First-principles data

DFT (r2SCAN) gives Pd₇Fe₅ (C2/m) an enthalpy of formation of -0.11 eV per atom.
DFT (r2SCAN) gives Ga₃O₇P (R3m) a mean atoms-in-molecules (AIM) charge on Ga of 2.04 e, a mean atoms-in-molecules (AIM) charge on P of 3.92 e and a mean atoms-in-molecules (AIM) charge on O of -1.43 e.
DFT (r2SCAN) predicts that Sc₄YAs₅ (Immm) has an Im ε_inter at ħω = 0.5 eV of 2.9, an Im ε_inter at ħω = 0.75 eV of 0.52, an Im ε_inter at ħω = 1 eV of 3.7, an Im ε_inter at ħω = 1.25 eV of 15, an Im ε_inter at ħω = 1.5 eV of 16 and an Im ε_inter at ħω = 2 eV of 14.
r2SCAN shifted to the HSE06 gap+SOC predicts that Ag₃At₂Cl (Imm2) has a computed energy difference ΔE (absorption onset minus band gap) of 0.55 eV, a photon energy hν at the 10 per micron onset of direct absorption of 2.81 eV, a linear absorption coefficient (direct transitions, 589 nm) of 5.8 per μm and an ideal solar cell efficiency for a 0.5 μm thick absorber with direct absorption only of 16.3 %.
DFT (r2SCAN) gives AuPt₄Y₂Si₃ (P-4m2) a colour parameter L* of 72, a CIELAB a* of 8, a CIELAB b* of 9 and a C* of 12.
DFT (r2SCAN) gives CdPd₂Zr (Fm-3m) an unscreened free-electron (Drude) plasma energy of 5.20 eV, a lowest plasmon frequency of 12.00 eV, a percentage of solar radiation absorbed by an opaque slab of 41 %, a fraction of daylight transmitted by a 10-nm-thick film of 38 % and an average imaginary part of the interband relative permittivity (800–2500 nm) of 30.
DFT (r2SCAN) predicts that RuMn (Pm-3m) has a 3d orbital population per Mn atom (occupied states) of 5.5, a normalized first moment of the occupied Mn 3d projected density of states about E_F of -2.74 eV, a 4d orbital population per Ru atom (occupied states) of 7.4 and a normalized first moment of the occupied Ru 4d projected density of states about E_F of -2.66 eV.
DFT (r2SCAN) predicts that VSc₃Mg₂S₈ (R-3m) has a Bader volume averaged over Mg sites of 6.5 Å³, a Bader volume averaged over Sc sites of 10.0 Å³, a Bader volume averaged over V sites of 10.1 Å³ and a Bader volume averaged over S sites of 30.2 Å³.
DFT (r2SCAN) predicts that Ni₆BaAs₂ (P4/mmm) has a saturation magnetic polarisation J_s of 0.16 T and a spin polarization at the Fermi level of -21 %.
r2SCAN+U predicts that herbertsmithite (Cu₃ZnO₆H₆Cl₂) has an absolute value of the nuclear quadrupole coupling constant of chlorine of 5.33 MHz and a highest NQR transition frequency for Cl of 2.67 MHz.
r2SCAN+rVV10 gives SnTe₂ (tin ditelluride) (Pbca) an enthalpy of formation of -0.10 eV per atom.
r2SCAN+rVV10 gives As₂O₂Cl₆ (P2₁/c) an elastic modulus c46 of -0.4 GPa.
DFT (r2SCAN) gives Re₂NaO₂F₆ (C2/m) a reflectivity for light of wavelength 450 nm of 40 %, a reflectivity for light of wavelength 550 nm of 38 %, a reflectivity for light of wavelength 633 nm of 34 % and a reflectivity for light of wavelength 650 nm of 48 %.
r2SCAN+U gives PdCuAgF₆ (P4₂nm) a mean atoms-in-molecules (AIM) charge on Ag of 1.11 e, a mean atoms-in-molecules (AIM) charge on Cu of 1.45 e, a mean atoms-in-molecules (AIM) charge on Pd of 1.47 e and a mean atoms-in-molecules (AIM) charge on F of -0.67 e.
DFT (r2SCAN) gives Zn₄Au₂Pt (Cmmm) an unscreened free-electron (Drude) plasma energy of 6.71 eV, a minimum Drude plasma frequency over polarization directions of 6.60 eV, a lowest plasmon frequency of 12.09 eV, a plasmonic quality factor −ε_1/ε_2 at 633 nm of 1.2, a percentage of solar radiation absorbed by an opaque slab of 25 % and a fraction of daylight transmitted by a 10-nm-thick film of 35 %.
DFT (r2SCAN) predicts that BeYKF₆ (P2₁/m) has an elastic modulus c44 of 45.2 GPa, an elastic modulus c55 of 32.1 GPa, an elastic modulus c66 of 18.0 GPa, an elastic modulus c15 of -4.6 GPa, an elastic modulus c25 of 8.6 GPa and an elastic modulus c35 of 10.2 GPa.